Simulation summary

* InGaZnO4 with an amorphous structure, O atom (of a hydroxyl; neighbours Zn at 1.93 Å (which has 4 O), In at 2.08 Å (6 O); H at 0.986 Å; 0.99 Å from the defect) at interstitial H (charge +1; as a hydroxyl; nearest metals Zn at 2.5 Å, In at 2.6 Å, Ga at 3.0 Å, In at 3.0 Å and In at 3.2 Å): LAK on r2SCAN geometries (remark: such values missed their lab check; a learned potential made the glass; includes a lasting rearrangement of the glass) ¹⁷O quadrupolar coupling constant C_Q 6.51 MHz, electric field gradient asymmetry parameter 0.64
* the reaction BN(C(CH3)(NCH3))(CH3)* → Me-amd* + B* on Ru(10-11), Me-amd: N,N'-dimethylacetamidinate: harmonic transition-state theory on optB88-vdW//rev-vdW-DF2 (remark: the same calculation in rev-vdW-DF2 missed its lab check on barriers) log10(k1/s⁻¹), forward step, T = 200 °C 1.0, log10(k1/s⁻¹), forward step, T = 300 °C 3.0, log10(k1/s⁻¹), forward step, T = 400 °C 4.4, log10 kb (s⁻¹ per site, unit coverages) at 300 °C 4.3
* α-cristobalite SiO2(101) surface with 4.9 single silanol groups per nm², O atom (in C3H10HfNO2; bonded to H and Hf; accepting an H bond from O; one of 2 alike) of the adsorbed product of the step O-Hf(NEtMe)2(OH)* + H2O → O-Hf(NEtMe)(OH)2* + HNEtMe (earlier: Hf(NEtMe)4 binds at O-H and loses NEtMe as HNEtMe, then H2O replaces the grafted group's NEtMe with OH, releasing HNEtMe), at a coverage of 0.61/nm²: HSE06 ΔSCF on r2SCAN+rVV10 geometries (remark: its lab check passed, but had no case like this; the product may have lower forms) O 1s binding energy (referenced to the vacuum level of the adsorbate-free surface, calibrated to one measured line) 537.63 eV, XPS chemical shift of O 1s from the substrate component -0.32 eV
* ordered Hf0.5Zr0.5O2 (P21), interstitial As atom, ordered alloy, at the chemical-potential limit that minimizes the defect formation energy, μ_As = 0 eV referenced to the element: r2SCAN with HSE06 band edges (remark: a lower state may be missing; not checked against measurements) formation energy with the Fermi level at midgap 6.48 eV